First-principles data

Q: What does DFT-PBEsol give for vanadium-site germanium (Ge_V) (site 1 of 2) in indium vanadate-I (1 out of 4)?
A: The net spin moment of the cell is 1 μB and the largest spin moment on one atom is 0.302 μB.

Task: estimate the DFT-PBEsol result for ordered Sn0.5Ge0.5Te in Fdd2, #43.
Answer: volume 28.9 Å³ per atom